crystal & symmetry & case & theory & remark & result \\
\hline
diniobium nitride & P-31m & carbon trapped by the nitrogen vacancy, the lowest of the inequivalent N sites, C next to 6 Nb, including the vacancy's formation, C taken from CH4 with release of H2, removed N referred to the pure element & RPBE on rescaled r²SCAN geometries & not checked against measurements & energy of solution ΔE_sol (ZPE not included) 2.02 eV; energy of solution corrected for zero-point vibrations using r2SCAN frequencies 1.48 eV \\
6-atom Al cluster on bare C54-TiSi2(001) & - & lowest form found, unreacted with the surface & RPBE & the same calculation in r2SCAN+rVV10 missed its lab check; a larger cell may hold a lower, longer shape; the thin slab distorts; the surface is metastable, as it has a lower form & energy per atom relative to the bulk metal -0.02 eV; Eb/n relative to isolated gas-phase atoms (positive = bound) 3.18 eV; dissociation energy into adsorbed 4-atom and 2-atom clusters 0.37 eV; dissociation energy into adsorbed 3-atom and 3-atom clusters 0.29 eV \\
the gas-phase ligand exchange Rh(EtCp)(chd) + AlCl3 → Rh(chd)Cl + Al(EtCp)Cl2 & - & chd: 1,3-cyclohexadiene & transition-state theory with Eckart tunneling on ωB97M-V//ωB97X-D3(BJ) & not checked against measurements; in ωB97M-V at 300 °C it's limited by the products' separation, so only an upper bound; overstated, as the saddle lies below the reactants & log₁₀ reaction probability per collision (100 °C, high-pressure limit) -18.0; log₁₀ reaction probability per collision (200 °C, high-pressure limit) -13.9; log₁₀ reaction probability per collision (300 °C, high-pressure limit) -11.3; log₁₀ reaction probability per collision (400 °C, high-pressure limit) -9.5 \\
HCN adsorbed on η2-CuAl(001) terminated by Al and Cu (axes b < c < a) & - & - & rev-vdW-DF2 & - & adsorption zero-point energy difference, adsorbed minus free state 0.05 eV; net Bader charge of the adsorbate -1.27 e; adsorption-induced work function change at a coverage of one adsorbate per 1.23 nm² 0.26 eV; upper end of the adsorbate's harmonic vibrational spectrum 2809 cm^-1 \\
Dy2O3 & Ia-3 & interstitial Cr & r²SCAN with HSE06 band edges & a lower state may be missing; less sure for a partly filled d or f shell; a charge may not be stable; an unsure finite-size correction; the carriers may be the host's own; the host's gap may be too narrow & transition level ε(5+/4+) measured from the VBM 0.05 eV; transition level ε(5+/4+) measured down from the CBM 5.41 eV \\
interstitially incorporated Ti in amorphous HfSiO4 & - & charge +3, mean over cells' lowest sites & r²SCAN & this method missed its lab check; a learned potential made the glass & separation of the titanium atom from its closest neighbor 1.91 Å \\
MgZn3Se4 & P-43m & C on Se's site, an ordered alloy & r²SCAN & the spin is unsure & C site-projected magnetic moment inside the PAW augmentation sphere, defect charge +1 0.33 μB; C site-projected magnetic moment inside the PAW augmentation sphere, defect charge 0 0.63 μB; C site-projected magnetic moment inside the PAW augmentation sphere, defect charge -1 0.35 μB \\
InAlP2 & P-4m2 & P-site Si & DD-RSH-CAM & this method missed its lab check on levels & emission bandwidth at 300 K for electron capture by a center of charge 0 0.31 eV \\
indium zinc oxide (amorphous, 2 In per 1 Zn) & - & Zn atom (neighbours O at 1.92, 1.96, 2.00, 2.17 and 2.43 Å; nearest metal Zn at 2.92 Å; 2.42 Å from the defect) at interstitial H (charge +1; as a hydroxyl; nearest metals Zn at 2.4 Å, Zn at 2.5 Å, In at 2.6 Å, Zn at 2.6 Å and Zn at 3.0 Å) & r²SCAN & not checked against measurements; a learned potential made the glass; without the cell's charged background, about 0.2 eV higher per unit of positive charge; with the core hole its sign may differ & Zn 1s binding energy shift without final-state effects, relative to the Zn average in the defect-free film 0.19 eV; ΔEB(Zn 1s, initial state) with respect to the same site in the defect-free cell 0.22 eV \\
hydroxylated α-Al2O3(0001), with 15.3 bridging OH per nm² & - & C atom (in a molecule with no bond to the surface; bonded to 3 H and O) of intact adsorbed SiMe3(OMe), coverage 0.73 per nm² & r²SCAN ΔSCF on r²SCAN+rVV10 geometries & not checked against measurements & core-level C 1s binding-energy shift relative to C bonded to 3 H and O in gaseous SiMe3(OMe) -0.96 eV; initial-state part of the C 1s shift (relative to C bonded to 3 H and O in gaseous SiMe3(OMe)) -0.04 eV; final-state (screening) part of the C 1s shift (relative to C bonded to 3 H and O in gaseous SiMe3(OMe)) -0.92 eV \\
IrSi & Pnma & La migration by the vacancy mechanism, on Si's site, paired with a vacancy of Si, axes b < a < c & r²SCAN & not checked against measurements; may not be converged with the cell's size; the host rearranges differently round the pair and the lone vacancy; in the lowest pair an atom of Ir has filled the Si vacancy and left its own site empty & Eb(solute–vacancy), with Eb > 0 for attraction 2.70 eV \\
fluorite calcium fluoride & - & O–vacancy defect pair (O_F–V_F), in its lowest form at each charge & HSE & not checked against measurements & minimum principal component of the elastic dipole tensor for q = 0 (positive = expansive) -0.1 eV; second-largest principal component of the elastic dipole tensor for charge state 0 (positive if the defect expands the lattice) 1.0 eV; highest principal component of the elastic dipole tensor, P_max (charge state 0, positive for expansion of the host) 1.0 eV \\
hydroxylated β-Ga2O3(010) at a terminal OH coverage of 5.8 nm⁻² and a bridging OH coverage of 5.8 nm⁻² & - & surface Ga atom (bonded to 4 O, and to 2 O of the adsorbate; 1.9 Å below the adsorbate-free surface's top heavy atom) beside the adsorbed product of the step OH* + CF3COOH → O2CCF3* + H2O, coverage 0.73 per nm² & r²SCAN ΔSCF on r²SCAN+rVV10 geometries & its lab check passed, but had no case like this; the product may have lower forms & Ga 2p3/2 relative binding energy (substrate line set to zero) 0.25 eV; Ga 2p3/2 initial-state shift vs. the substrate line 0.08 eV; ΔBE_final(Ga 2p3/2) vs. substrate peak 0.17 eV \\
3C-silicon carbide & F-43m & Si-site Pt, net spin 0 μB at charge +2 and 1 μB at charge +1 & HISS + one-dimensional multiphonon theory with HSE06 coupling & the same atoms are lower as another defect; the carrier changes its orbital on the way; such values missed their lab check badly, and real capture can be far faster & hole trapping cross-section at 300 K, direct multiphonon mechanism, trap charge +1 before capture 1.6e-19 cm² \\
Ru(0001) with a (2×2) O adlayer at quarter-monolayer coverage in hcp hollows & - & band of the antisymmetric Ru-O stretch of O bonded to C and three Ru (one mode per cell) at the reacting site after the step MeOH → OMe* + H* (MeOH dissociates at a bond to H), 1.0 nm² cell & rev-vdW-DF2 & such values missed their lab check in r2SCAN+rVV10; the product may have lower forms & ω_harm 358 cm^-1 \\
ZrCp2 adsorbed on Al-terminated D023-ZrAl3(110) & - & - & RPBE//rev-vdW-DF2 & the same calculation in rev-vdW-DF2 missed its lab check & ΔEf (vs. Zr(s), CH4(g), H2(g)) 11.34 eV \\